Relaxed structures from a DFT study of V at the Σ9 (114)[1-10] symmetric tilt grain boundary in bcc Mo

They can include metastable forms and reference structures, such as a clean host or a free molecule. Learned potentials proposed many of the starting structures, and made any amorphous part.

A periodic cell (Mo143V), relaxed in r2SCAN with the first 20 atoms held:
144
Lattice="8.9117 0 0 0 9.4523 0 0 0 27.2938" pbc="T T T"
Mo 1.114 3.699 0.082
Mo 5.57 3.699 0.082
Mo 3.342 8.425 0.082
Mo 7.798 8.425 0.082
Mo 1.114 1.07 0.304
Mo 5.57 1.07 0.304
Mo 3.342 5.796 0.304
Mo 7.798 5.796 0.304
Mo 3.342 3.192 1.466
Mo 7.798 3.192 1.466
Mo 1.114 7.918 1.466
Mo 5.57 7.918 1.466
Mo 3.342 0.528 25.355
Mo 7.798 0.528 25.355
Mo 1.114 5.255 25.355
Mo 5.57 5.255 25.355
Mo 3.342 3.078 26.033
Mo 7.798 3.078 26.033
Mo 1.114 7.804 26.033
Mo 5.57 7.804 26.033
Mo 3.342 0.626 2.094
Mo 7.798 0.626 2.094
Mo 1.114 5.352 2.095
Mo 5.57 5.352 2.095
Mo 1.115 2.665 2.868
Mo 5.571 2.664 2.868
Mo 3.343 7.391 2.868
Mo 7.799 7.391 2.868
Mo 1.115 0.064 3.565
Mo 5.571 0.064 3.564
Mo 3.343 4.79 3.564
Mo 7.799 4.79 3.564
Mo 3.342 2.134 4.358
Mo 7.798 2.134 4.358
Mo 1.115 6.86 4.358
Mo 5.57 6.86 4.358
Mo 1.115 4.259 5.06
Mo 5.571 4.259 5.06
Mo 3.343 8.985 5.059
Mo 7.799 8.985 5.059
Mo 1.115 1.629 5.826
Mo 5.571 1.629 5.826
Mo 3.342 6.356 5.826
Mo 7.799 6.356 5.826
Mo 3.342 3.74 6.539
Mo 7.799 3.741 6.539
Mo 1.115 8.467 6.542
Mo 5.57 8.467 6.54
Mo 3.341 1.096 7.336
Mo 7.798 1.097 7.336
Mo 1.114 5.823 7.334
Mo 5.57 5.822 7.334
Mo 1.114 3.211 8.044
Mo 5.569 3.211 8.043
Mo 3.34 7.939 8.043
Mo 7.799 7.939 8.043
Mo 1.113 0.583 8.802
Mo 5.569 0.585 8.799
Mo 3.34 5.311 8.798
Mo 7.798 5.311 8.798
Mo 3.34 2.704 9.515
Mo 7.8 2.704 9.515
Mo 1.114 7.438 9.522
Mo 5.57 7.432 9.511
Mo 3.34 0.045 10.307
Mo 7.8 0.045 10.307
Mo 1.114 4.771 10.302
Mo 5.57 4.771 10.302
Mo 1.115 2.163 11.025
Mo 5.571 2.171 11.014
Mo 3.34 6.899 11.009
Mo 7.801 6.899 11.009
Mo 3.34 4.195 11.728
Mo 7.801 4.195 11.728
Mo 5.57 8.925 11.723
Mo 1.114 8.947 11.771
Mo 3.319 1.641 12.4
Mo 7.822 1.641 12.401
Mo 1.115 6.377 12.394
Mo 5.571 6.375 12.39
V 1.116 1.043 13.732
Mo 5.571 1.028 13.73
Mo 3.34 5.753 13.733
Mo 7.803 5.752 13.733
Mo 1.112 3.615 13.895
Mo 5.567 3.658 13.918
Mo 3.307 8.41 13.908
Mo 7.827 8.41 13.908
Mo 3.321 1.54 15.096
Mo 7.817 1.54 15.096
Mo 1.113 6.262 15.108
Mo 5.569 6.277 15.105
Mo 3.341 4.102 15.726
Mo 7.796 4.102 15.726
Mo 1.112 8.849 15.687
Mo 5.568 8.837 15.731
Mo 1.112 2.061 16.482
Mo 5.568 2.066 16.495
Mo 3.338 6.795 16.5
Mo 7.798 6.795 16.5
Mo 1.112 4.666 17.195
Mo 5.568 4.667 17.193
Mo 3.338 9.393 17.19
Mo 7.798 9.393 17.19
Mo 3.34 2.598 17.987
Mo 7.798 2.598 17.987
Mo 1.113 7.328 17.982
Mo 5.569 7.326 17.99
Mo 1.113 0.472 18.685
Mo 5.569 0.475 18.687
Mo 3.34 5.2 18.689
Mo 7.798 5.2 18.689
Mo 1.113 3.099 19.451
Mo 5.569 3.1 19.451
Mo 3.34 7.828 19.453
Mo 7.798 7.828 19.453
Mo 3.341 0.989 20.166
Mo 7.798 0.989 20.166
Mo 1.114 5.715 20.168
Mo 5.569 5.715 20.168
Mo 3.341 3.633 20.965
Mo 7.798 3.633 20.965
Mo 1.114 8.359 20.962
Mo 5.57 8.36 20.963
Mo 1.114 1.518 21.669
Mo 5.57 1.519 21.671
Mo 3.342 6.245 21.67
Mo 7.798 6.245 21.67
Mo 1.114 4.143 22.424
Mo 5.57 4.143 22.424
Mo 3.342 8.87 22.425
Mo 7.798 8.87 22.425
Mo 3.342 2.022 23.143
Mo 7.798 2.022 23.143
Mo 1.114 6.748 23.144
Mo 5.57 6.748 23.143
Mo 3.343 4.682 23.934
Mo 7.798 4.682 23.934
Mo 1.115 9.408 23.933
Mo 5.571 9.408 23.933
Mo 1.115 2.558 24.644
Mo 5.571 2.558 24.645
Mo 3.343 7.284 24.644
Mo 7.799 7.284 24.644

A periodic cell (Mo143V), relaxed in r2SCAN with the first 20 atoms held:
144
Lattice="8.9117 0 0 0 9.4523 0 0 0 27.2938" pbc="T T T"
Mo 1.114 3.699 0.082
Mo 5.57 3.699 0.082
Mo 3.342 8.425 0.082
Mo 7.798 8.425 0.082
Mo 1.114 1.07 0.304
Mo 5.57 1.07 0.304
Mo 3.342 5.796 0.304
Mo 7.798 5.796 0.304
Mo 3.342 3.192 1.466
Mo 7.798 3.192 1.466
Mo 1.114 7.918 1.466
Mo 5.57 7.918 1.466
Mo 3.342 0.528 25.355
Mo 7.798 0.528 25.355
Mo 1.114 5.255 25.355
Mo 5.57 5.255 25.355
Mo 3.342 3.078 26.033
Mo 7.798 3.078 26.033
Mo 1.114 7.804 26.033
Mo 5.57 7.804 26.033
Mo 3.342 0.618 2.093
Mo 7.798 0.617 2.093
Mo 1.114 5.344 2.093
Mo 5.569 5.344 2.093
Mo 1.115 2.65 2.865
Mo 5.571 2.65 2.865
Mo 3.342 7.377 2.865
Mo 7.798 7.377 2.865
Mo 1.115 0.046 3.563
Mo 5.571 0.046 3.563
Mo 3.343 4.772 3.562
Mo 7.798 4.772 3.562
Mo 3.342 2.112 4.352
Mo 7.798 2.113 4.352
Mo 1.114 6.838 4.35
Mo 5.571 6.838 4.35
Mo 1.115 4.232 5.054
Mo 5.571 4.232 5.054
Mo 3.343 8.958 5.055
Mo 7.799 8.958 5.055
Mo 1.115 1.597 5.823
Mo 5.571 1.596 5.823
Mo 3.342 6.322 5.824
Mo 7.798 6.324 5.821
Mo 3.342 3.706 6.535
Mo 7.798 3.706 6.534
Mo 1.114 8.433 6.535
Mo 5.571 8.433 6.535
Mo 3.342 1.056 7.322
Mo 7.798 1.058 7.324
Mo 1.114 5.784 7.318
Mo 5.57 5.784 7.318
Mo 1.114 3.168 8.033
Mo 5.569 3.168 8.033
Mo 3.341 7.891 8.035
Mo 7.797 7.893 8.033
Mo 1.11 0.531 8.803
Mo 5.571 0.531 8.803
Mo 3.341 5.256 8.804
Mo 7.797 5.257 8.801
Mo 3.341 2.646 9.502
Mo 7.798 2.661 9.511
Mo 1.113 7.374 9.501
Mo 5.57 7.374 9.501
Mo 1.105 4.713 10.287
Mo 5.578 4.713 10.287
Mo 3.342 9.441 10.293
Mo 7.797 9.442 10.295
Mo 1.103 2.119 10.993
Mo 5.58 2.119 10.993
Mo 3.342 6.834 10.994
Mo 7.798 6.821 10.988
V 7.799 4.14 11.716
Mo 3.343 4.135 11.75
Mo 1.111 8.861 11.757
Mo 5.574 8.861 11.757
Mo 3.343 1.567 12.382
Mo 7.799 1.588 12.373
Mo 1.105 6.281 12.379
Mo 5.581 6.281 12.38
Mo 1.098 3.663 13.514
Mo 5.583 3.664 13.513
Mo 3.341 8.383 13.555
Mo 7.797 8.376 13.573
Mo 7.801 5.703 13.738
Mo 1.11 1.032 13.757
Mo 5.58 1.032 13.758
Mo 3.345 5.745 13.761
Mo 3.344 1.62 15.109
Mo 7.8 1.616 15.11
Mo 1.113 6.335 15.105
Mo 5.575 6.335 15.105
Mo 3.343 4.16 15.775
Mo 7.799 4.157 15.775
Mo 1.114 8.884 15.765
Mo 5.572 8.883 15.764
Mo 1.114 2.122 16.49
Mo 5.571 2.122 16.49
Mo 3.342 6.85 16.488
Mo 7.798 6.844 16.478
Mo 1.115 4.72 17.197
Mo 5.569 4.72 17.197
Mo 3.342 9.444 17.192
Mo 7.798 9.442 17.191
Mo 3.343 2.65 17.992
Mo 7.799 2.652 17.992
Mo 1.114 7.375 17.988
Mo 5.572 7.375 17.988
Mo 1.115 0.52 18.704
Mo 5.57 0.52 18.703
Mo 3.343 5.249 18.706
Mo 7.798 5.249 18.706
Mo 1.115 3.14 19.457
Mo 5.57 3.14 19.457
Mo 3.342 7.866 19.456
Mo 7.798 7.865 19.454
Mo 3.342 1.023 20.165
Mo 7.798 1.023 20.164
Mo 1.114 5.75 20.166
Mo 5.571 5.75 20.166
Mo 3.343 3.664 20.969
Mo 7.799 3.664 20.969
Mo 1.115 8.39 20.967
Mo 5.571 8.39 20.967
Mo 1.115 1.548 21.676
Mo 5.571 1.548 21.676
Mo 3.343 6.275 21.676
Mo 7.799 6.275 21.676
Mo 1.115 4.166 22.427
Mo 5.571 4.166 22.427
Mo 3.343 8.893 22.426
Mo 7.798 8.892 22.425
Mo 3.342 2.039 23.144
Mo 7.798 2.039 23.144
Mo 1.114 6.766 23.144
Mo 5.57 6.766 23.144
Mo 3.343 4.695 23.938
Mo 7.799 4.695 23.938
Mo 1.115 9.421 23.937
Mo 5.571 9.421 23.937
Mo 1.115 2.567 24.648
Mo 5.571 2.567 24.648
Mo 3.343 7.294 24.648
Mo 7.799 7.293 24.648

A periodic cell (Mo143V), relaxed in r2SCAN with the first 20 atoms held:
144
Lattice="8.9117 0 0 0 9.4523 0 0 0 27.2938" pbc="T T T"
Mo 1.114 3.699 0.082
Mo 5.57 3.699 0.082
Mo 3.342 8.425 0.082
Mo 7.798 8.425 0.082
Mo 1.114 1.07 0.304
Mo 5.57 1.07 0.304
Mo 3.342 5.796 0.304
Mo 7.798 5.796 0.304
Mo 3.342 3.192 1.466
Mo 7.798 3.192 1.466
Mo 1.114 7.918 1.466
Mo 5.57 7.918 1.466
Mo 3.342 0.528 25.355
Mo 7.798 0.528 25.355
Mo 1.114 5.255 25.355
Mo 5.57 5.255 25.355
Mo 3.342 3.078 26.033
Mo 7.798 3.078 26.033
Mo 1.114 7.804 26.033
Mo 5.57 7.804 26.033
Mo 3.341 0.616 2.094
Mo 7.797 0.617 2.093
Mo 1.113 5.343 2.092
Mo 5.57 5.343 2.093
Mo 1.115 2.648 2.866
Mo 5.57 2.648 2.866
Mo 3.342 7.373 2.864
Mo 7.798 7.374 2.865
Mo 1.115 0.043 3.563
Mo 5.57 0.043 3.563
Mo 3.342 4.769 3.565
Mo 7.798 4.769 3.564
Mo 3.342 2.108 4.351
Mo 7.798 2.108 4.352
Mo 1.115 6.834 4.352
Mo 5.57 6.834 4.352
Mo 1.116 4.226 5.054
Mo 5.57 4.226 5.054
Mo 3.343 8.953 5.057
Mo 7.799 8.953 5.055
Mo 1.115 1.59 5.824
Mo 5.57 1.591 5.823
Mo 3.342 6.316 5.822
Mo 7.798 6.316 5.823
Mo 3.342 3.699 6.536
Mo 7.798 3.699 6.537
Mo 1.115 8.425 6.535
Mo 5.569 8.425 6.535
Mo 3.342 1.052 7.319
Mo 7.797 1.05 7.322
Mo 1.115 5.776 7.322
Mo 5.568 5.776 7.322
Mo 1.114 3.157 8.034
Mo 5.568 3.157 8.034
Mo 3.341 7.888 8.041
Mo 7.797 7.885 8.033
Mo 1.113 0.521 8.801
Mo 5.569 0.522 8.801
Mo 3.341 5.245 8.802
Mo 7.797 5.245 8.802
Mo 3.341 2.633 9.517
Mo 7.797 2.638 9.506
Mo 1.113 7.365 9.502
Mo 5.569 7.365 9.502
Mo 1.115 4.704 10.291
Mo 5.567 4.703 10.291
Mo 3.341 9.438 10.292
Mo 7.797 9.434 10.289
Mo 1.129 2.095 10.994
Mo 5.553 2.095 10.994
Mo 3.342 6.817 10.991
Mo 7.797 6.828 10.986
Mo 3.342 4.119 11.77
Mo 7.798 4.125 11.754
Mo 1.123 8.863 11.754
Mo 5.561 8.863 11.755
V 3.342 1.543 12.355
Mo 7.798 1.559 12.383
Mo 1.111 6.285 12.383
Mo 5.574 6.285 12.383
Mo 1.141 3.661 13.525
Mo 5.54 3.661 13.525
Mo 3.341 8.425 13.48
Mo 7.797 8.389 13.551
Mo 1.137 1.038 13.749
Mo 5.552 1.039 13.749
Mo 3.345 5.769 13.766
Mo 7.8 5.752 13.761
Mo 3.344 1.63 15.073
Mo 7.799 1.629 15.099
Mo 1.115 6.355 15.11
Mo 5.572 6.355 15.11
Mo 3.342 4.174 15.765
Mo 7.798 4.168 15.774
Mo 1.116 8.9 15.766
Mo 5.569 8.901 15.766
Mo 1.118 2.134 16.482
Mo 5.565 2.134 16.483
Mo 3.342 6.862 16.488
Mo 7.798 6.859 16.487
Mo 3.342 0.005 17.187
Mo 7.798 0.004 17.186
Mo 1.114 4.73 17.194
Mo 5.57 4.729 17.194
Mo 3.342 2.659 17.982
Mo 7.798 2.658 17.985
Mo 1.114 7.389 17.989
Mo 5.571 7.389 17.989
Mo 1.115 0.531 18.702
Mo 5.57 0.531 18.702
Mo 3.342 5.257 18.705
Mo 7.798 5.256 18.704
Mo 1.115 3.147 19.454
Mo 5.569 3.147 19.454
Mo 3.342 7.875 19.454
Mo 7.798 7.875 19.454
Mo 3.342 1.031 20.161
Mo 7.798 1.031 20.162
Mo 1.114 5.758 20.164
Mo 5.569 5.758 20.164
Mo 3.343 3.67 20.964
Mo 7.798 3.67 20.965
Mo 1.115 8.397 20.966
Mo 5.571 8.397 20.966
Mo 1.115 1.554 21.674
Mo 5.571 1.554 21.674
Mo 3.342 6.28 21.675
Mo 7.798 6.28 21.675
Mo 1.115 4.171 22.425
Mo 5.57 4.171 22.425
Mo 3.342 8.897 22.425
Mo 7.798 8.898 22.425
Mo 3.342 2.043 23.142
Mo 7.798 2.043 23.142
Mo 1.114 6.769 23.143
Mo 5.57 6.769 23.143
Mo 3.343 4.698 23.936
Mo 7.799 4.697 23.937
Mo 1.115 9.424 23.937
Mo 5.571 9.424 23.937
Mo 1.115 2.569 24.647
Mo 5.571 2.569 24.647
Mo 3.343 7.295 24.647
Mo 7.798 7.295 24.647

A periodic cell (Mo143V), relaxed in r2SCAN with the first 20 atoms held:
144
Lattice="8.9117 0 0 0 9.4523 0 0 0 27.2938" pbc="T T T"
Mo 1.114 3.699 0.082
Mo 5.57 3.699 0.082
Mo 3.342 8.425 0.082
Mo 7.798 8.425 0.082
Mo 1.114 1.07 0.304
Mo 5.57 1.07 0.304
Mo 3.342 5.796 0.304
Mo 7.798 5.796 0.304
Mo 3.342 3.192 1.466
Mo 7.798 3.192 1.466
Mo 1.114 7.918 1.466
Mo 5.57 7.918 1.466
Mo 3.342 0.528 25.355
Mo 7.798 0.528 25.355
Mo 1.114 5.255 25.355
Mo 5.57 5.255 25.355
Mo 3.342 3.078 26.033
Mo 7.798 3.078 26.033
Mo 1.114 7.804 26.033
Mo 5.57 7.804 26.033
Mo 3.342 0.627 2.092
Mo 7.798 0.627 2.092
Mo 1.114 5.353 2.092
Mo 5.57 5.353 2.092
Mo 1.115 2.665 2.865
Mo 5.571 2.665 2.865
Mo 3.343 7.392 2.865
Mo 7.799 7.392 2.865
Mo 1.115 0.066 3.561
Mo 5.571 0.066 3.561
Mo 3.343 4.792 3.561
Mo 7.799 4.792 3.561
Mo 3.343 2.136 4.355
Mo 7.798 2.136 4.355
Mo 1.115 6.862 4.355
Mo 5.57 6.862 4.355
Mo 1.115 4.261 5.056
Mo 5.571 4.261 5.056
Mo 3.343 8.988 5.056
Mo 7.799 8.988 5.056
Mo 1.115 1.632 5.821
Mo 5.571 1.632 5.821
Mo 3.343 6.359 5.82
Mo 7.799 6.359 5.82
Mo 3.342 3.743 6.534
Mo 7.798 3.743 6.534
Mo 1.115 8.47 6.535
Mo 5.57 8.47 6.535
Mo 3.342 1.099 7.33
Mo 7.798 1.099 7.33
Mo 1.114 5.826 7.328
Mo 5.57 5.826 7.328
Mo 1.114 3.214 8.036
Mo 5.569 3.214 8.036
Mo 3.341 7.941 8.036
Mo 7.798 7.941 8.036
Mo 1.113 0.589 8.792
Mo 5.569 0.588 8.792
Mo 3.341 5.315 8.788
Mo 7.797 5.315 8.788
Mo 3.342 2.709 9.508
Mo 7.798 2.709 9.508
Mo 1.114 7.437 9.509
Mo 5.57 7.437 9.508
Mo 3.341 0.051 10.3
Mo 7.798 0.051 10.3
Mo 1.114 4.776 10.292
Mo 5.57 4.777 10.293
Mo 1.115 2.174 11.011
Mo 5.571 2.173 11.01
Mo 3.343 6.901 11.007
Mo 7.799 6.902 11.006
Mo 3.344 4.203 11.711
Mo 7.797 4.203 11.711
Mo 1.114 8.931 11.721
Mo 5.57 8.931 11.722
Mo 3.343 1.657 12.396
Mo 7.8 1.657 12.396
Mo 1.116 6.376 12.388
Mo 5.571 6.378 12.39
Mo 5.572 1.03 13.741
Mo 3.343 5.749 13.731
Mo 7.801 5.749 13.731
Mo 1.116 1.035 13.752
Mo 1.111 3.652 13.998
Mo 5.567 3.655 13.962
Mo 3.346 8.384 13.95
Mo 7.788 8.384 13.95
Mo 3.322 1.536 15.128
Mo 7.816 1.536 15.128
Mo 1.113 6.265 15.113
Mo 5.569 6.257 15.115
Mo 3.326 4.088 15.742
Mo 7.81 4.088 15.742
Mo 5.568 8.823 15.738
Mo 1.112 8.839 15.751
V 1.112 2.05 16.53
Mo 5.568 2.057 16.509
Mo 3.339 6.784 16.509
Mo 7.797 6.784 16.509
Mo 1.112 4.647 17.206
Mo 5.568 4.656 17.205
Mo 3.332 9.391 17.207
Mo 7.804 9.391 17.207
Mo 3.329 2.587 17.994
Mo 7.809 2.587 17.994
Mo 1.113 7.311 17.996
Mo 5.569 7.316 17.998
Mo 1.113 0.475 18.691
Mo 5.569 0.467 18.697
Mo 3.34 5.19 18.696
Mo 7.797 5.19 18.696
Mo 1.113 3.09 19.451
Mo 5.569 3.092 19.456
Mo 3.34 7.82 19.46
Mo 7.798 7.82 19.46
Mo 3.342 0.984 20.175
Mo 7.797 0.984 20.174
Mo 1.113 5.709 20.177
Mo 5.569 5.708 20.174
Mo 3.341 3.628 20.969
Mo 7.799 3.628 20.969
Mo 1.114 8.358 20.963
Mo 5.57 8.355 20.969
Mo 1.114 1.516 21.676
Mo 5.57 1.516 21.674
Mo 3.341 6.242 21.674
Mo 7.799 6.242 21.674
Mo 1.114 4.14 22.428
Mo 5.57 4.14 22.427
Mo 3.341 8.867 22.428
Mo 7.799 8.867 22.428
Mo 3.341 2.02 23.147
Mo 7.798 2.02 23.146
Mo 1.114 6.745 23.148
Mo 5.57 6.746 23.147
Mo 3.342 4.68 23.936
Mo 7.799 4.68 23.936
Mo 1.115 9.406 23.934
Mo 5.571 9.406 23.935
Mo 1.115 2.556 24.647
Mo 5.571 2.557 24.647
Mo 3.343 7.283 24.646
Mo 7.799 7.283 24.646

A periodic cell (Mo143V), relaxed in r2SCAN with the first 20 atoms held:
144
Lattice="8.9117 0 0 0 9.4523 0 0 0 27.2938" pbc="T T T"
Mo 1.114 3.699 0.082
Mo 5.57 3.699 0.082
Mo 3.342 8.425 0.082
Mo 7.798 8.425 0.082
Mo 1.114 1.07 0.304
Mo 5.57 1.07 0.304
Mo 3.342 5.796 0.304
Mo 7.798 5.796 0.304
Mo 3.342 3.192 1.466
Mo 7.798 3.192 1.466
Mo 1.114 7.918 1.466
Mo 5.57 7.918 1.466
Mo 3.342 0.528 25.355
Mo 7.798 0.528 25.355
Mo 1.114 5.255 25.355
Mo 5.57 5.255 25.355
Mo 3.342 3.078 26.033
Mo 7.798 3.078 26.033
Mo 1.114 7.804 26.033
Mo 5.57 7.804 26.033
Mo 3.342 0.627 2.092
Mo 7.798 0.627 2.091
Mo 1.114 5.353 2.092
Mo 5.57 5.353 2.092
Mo 1.115 2.665 2.865
Mo 5.571 2.665 2.865
Mo 3.343 7.391 2.865
Mo 7.799 7.391 2.865
Mo 1.115 0.065 3.561
Mo 5.571 0.065 3.561
Mo 3.343 4.791 3.561
Mo 7.799 4.791 3.561
Mo 3.342 2.135 4.354
Mo 7.798 2.135 4.355
Mo 1.114 6.862 4.354
Mo 5.57 6.861 4.354
Mo 1.114 4.26 5.055
Mo 5.57 4.26 5.055
Mo 3.342 8.987 5.056
Mo 7.798 8.987 5.056
Mo 1.114 1.631 5.82
Mo 5.57 1.631 5.82
Mo 3.342 6.358 5.819
Mo 7.798 6.358 5.82
Mo 3.341 3.742 6.533
Mo 7.798 3.742 6.533
Mo 1.114 8.468 6.535
Mo 5.569 8.468 6.535
Mo 3.341 1.098 7.329
Mo 7.797 1.098 7.329
Mo 1.113 5.825 7.328
Mo 5.569 5.824 7.328
Mo 1.113 3.212 8.035
Mo 5.568 3.213 8.034
Mo 3.341 7.939 8.035
Mo 7.796 7.939 8.035
Mo 1.112 0.586 8.789
Mo 5.568 0.586 8.79
Mo 3.34 5.314 8.787
Mo 7.796 5.314 8.787
Mo 3.341 2.708 9.506
Mo 7.797 2.708 9.506
Mo 1.113 7.434 9.509
Mo 5.569 7.434 9.509
Mo 3.341 0.048 10.297
Mo 7.797 0.048 10.297
Mo 1.113 4.775 10.293
Mo 5.569 4.775 10.293
Mo 1.114 2.173 11.008
Mo 5.57 2.173 11.008
Mo 3.341 6.898 11.01
Mo 7.799 6.898 11.01
Mo 3.342 4.201 11.709
Mo 7.796 4.201 11.709
Mo 1.113 8.926 11.717
Mo 5.569 8.926 11.717
Mo 3.342 1.652 12.392
Mo 7.798 1.652 12.392
Mo 1.114 6.374 12.397
Mo 5.57 6.373 12.393
Mo 1.115 1.027 13.735
Mo 5.57 1.029 13.735
Mo 3.341 5.742 13.734
Mo 7.8 5.743 13.735
Mo 1.111 3.661 14.008
Mo 5.567 3.656 13.991
Mo 3.336 8.378 13.958
Mo 7.796 8.378 13.958
Mo 3.338 1.534 15.119
Mo 7.798 1.534 15.119
Mo 1.112 6.239 15.131
Mo 5.568 6.255 15.118
Mo 1.111 8.819 15.737
Mo 5.567 8.819 15.735
Mo 3.326 4.1 15.755
Mo 7.809 4.1 15.755
Mo 1.112 2.07 16.517
Mo 5.567 2.061 16.513
Mo 3.33 6.773 16.516
Mo 7.805 6.774 16.516
V 1.111 4.66 17.217
Mo 5.567 4.661 17.212
Mo 3.338 9.384 17.207
Mo 7.797 9.384 17.206
Mo 3.329 2.599 17.997
Mo 7.807 2.599 17.997
Mo 1.113 7.302 17.998
Mo 5.568 7.317 18
Mo 1.112 0.465 18.697
Mo 5.568 0.469 18.697
Mo 3.331 5.192 18.697
Mo 7.806 5.192 18.697
Mo 1.113 3.105 19.452
Mo 5.569 3.095 19.462
Mo 3.341 7.819 19.462
Mo 7.797 7.819 19.462
Mo 3.34 0.985 20.175
Mo 7.798 0.985 20.175
Mo 1.113 5.709 20.169
Mo 5.569 5.71 20.175
Mo 3.341 3.631 20.968
Mo 7.798 3.631 20.968
Mo 1.114 8.357 20.969
Mo 5.57 8.356 20.969
Mo 1.113 1.518 21.672
Mo 5.569 1.516 21.675
Mo 3.34 6.243 21.676
Mo 7.798 6.243 21.676
Mo 1.114 4.142 22.429
Mo 5.57 4.142 22.428
Mo 3.341 8.868 22.428
Mo 7.799 8.868 22.428
Mo 3.341 2.021 23.147
Mo 7.798 2.021 23.147
Mo 1.114 6.747 23.147
Mo 5.57 6.747 23.146
Mo 3.342 4.681 23.935
Mo 7.799 4.681 23.935
Mo 1.115 9.407 23.936
Mo 5.571 9.407 23.936
Mo 1.115 2.557 24.646
Mo 5.571 2.557 24.646
Mo 3.342 7.283 24.648
Mo 7.799 7.283 24.648

A periodic cell (Mo143V), relaxed in r2SCAN with the first 20 atoms held:
144
Lattice="8.9117 0 0 0 9.4523 0 0 0 27.2938" pbc="T T T"
Mo 1.114 3.699 0.082
Mo 5.57 3.699 0.082
Mo 3.342 8.425 0.082
Mo 7.798 8.425 0.082
Mo 1.114 1.07 0.304
Mo 5.57 1.07 0.304
Mo 3.342 5.796 0.304
Mo 7.798 5.796 0.304
Mo 3.342 3.192 1.466
Mo 7.798 3.192 1.466
Mo 1.114 7.918 1.466
Mo 5.57 7.918 1.466
Mo 3.342 0.528 25.355
Mo 7.798 0.528 25.355
Mo 1.114 5.255 25.355
Mo 5.57 5.255 25.355
Mo 3.342 3.078 26.033
Mo 7.798 3.078 26.033
Mo 1.114 7.804 26.033
Mo 5.57 7.804 26.033
Mo 3.342 0.617 2.093
Mo 7.798 0.617 2.093
Mo 1.114 5.343 2.094
Mo 5.57 5.343 2.093
Mo 1.115 2.648 2.864
Mo 5.57 2.648 2.864
Mo 3.342 7.375 2.865
Mo 7.798 7.374 2.865
Mo 1.115 0.043 3.565
Mo 5.571 0.044 3.563
Mo 3.342 4.77 3.562
Mo 7.799 4.77 3.562
Mo 3.342 2.109 4.351
Mo 7.798 2.109 4.351
Mo 1.114 6.835 4.35
Mo 5.57 6.835 4.351
Mo 1.115 4.227 5.055
Mo 5.571 4.227 5.055
Mo 3.342 8.954 5.054
Mo 7.8 8.954 5.054
Mo 1.115 1.593 5.82
Mo 5.571 1.592 5.822
Mo 3.341 6.318 5.822
Mo 7.799 6.318 5.822
Mo 3.341 3.7 6.533
Mo 7.799 3.7 6.533
Mo 1.114 8.429 6.538
Mo 5.57 8.427 6.533
Mo 3.342 1.052 7.32
Mo 7.797 1.051 7.32
Mo 1.114 5.777 7.317
Mo 5.57 5.775 7.32
Mo 1.114 3.155 8.041
Mo 5.569 3.158 8.036
Mo 3.341 7.886 8.032
Mo 7.798 7.886 8.032
Mo 1.113 0.533 8.804
Mo 5.569 0.525 8.798
Mo 3.341 5.247 8.799
Mo 7.797 5.247 8.799
Mo 3.329 2.638 9.503
Mo 7.81 2.638 9.503
Mo 1.114 7.362 9.501
Mo 5.57 7.368 9.498
Mo 1.114 4.696 10.286
Mo 5.569 4.705 10.286
Mo 3.334 9.439 10.285
Mo 7.806 9.439 10.285
V 1.114 2.093 10.966
Mo 5.57 2.101 10.986
Mo 3.341 6.828 10.987
Mo 7.799 6.828 10.987
Mo 3.329 4.122 11.745
Mo 7.813 4.122 11.745
Mo 1.115 8.873 11.737
Mo 5.571 8.857 11.749
Mo 3.325 1.565 12.367
Mo 7.817 1.565 12.367
Mo 1.115 6.293 12.381
Mo 5.571 6.285 12.378
Mo 1.113 3.656 13.499
Mo 5.569 3.658 13.541
Mo 3.347 8.385 13.555
Mo 7.789 8.385 13.554
Mo 1.117 1.038 13.737
Mo 5.573 1.031 13.748
Mo 3.345 5.749 13.759
Mo 7.802 5.749 13.759
Mo 3.343 1.626 15.101
Mo 7.801 1.625 15.101
Mo 1.116 6.343 15.11
Mo 5.572 6.346 15.108
Mo 3.344 4.165 15.775
Mo 7.798 4.165 15.775
Mo 1.115 8.893 15.763
Mo 5.571 8.893 15.762
Mo 1.115 2.127 16.483
Mo 5.571 2.126 16.484
Mo 3.343 6.854 16.488
Mo 7.798 6.854 16.488
Mo 1.114 4.724 17.198
Mo 5.57 4.724 17.195
Mo 3.341 9.451 17.189
Mo 7.799 9.451 17.189
Mo 3.343 2.654 17.989
Mo 7.799 2.654 17.989
Mo 1.115 7.382 17.988
Mo 5.571 7.382 17.989
Mo 1.115 0.526 18.701
Mo 5.571 0.525 18.702
Mo 3.343 5.252 18.706
Mo 7.799 5.253 18.706
Mo 1.115 3.143 19.455
Mo 5.571 3.143 19.455
Mo 3.342 7.87 19.455
Mo 7.799 7.87 19.455
Mo 3.342 1.027 20.163
Mo 7.798 1.027 20.164
Mo 1.114 5.754 20.166
Mo 5.571 5.754 20.165
Mo 3.343 3.667 20.968
Mo 7.799 3.667 20.968
Mo 1.115 8.394 20.966
Mo 5.571 8.394 20.967
Mo 1.115 1.551 21.675
Mo 5.571 1.551 21.675
Mo 3.343 6.278 21.676
Mo 7.798 6.278 21.676
Mo 1.115 4.168 22.426
Mo 5.571 4.168 22.426
Mo 3.343 8.895 22.426
Mo 7.798 8.895 22.426
Mo 3.342 2.041 23.143
Mo 7.798 2.041 23.143
Mo 1.114 6.767 23.144
Mo 5.57 6.767 23.144
Mo 3.343 4.697 23.938
Mo 7.799 4.697 23.938
Mo 1.115 9.423 23.937
Mo 5.571 9.422 23.937
Mo 1.115 2.568 24.647
Mo 5.571 2.568 24.647
Mo 3.343 7.295 24.647
Mo 7.799 7.294 24.647
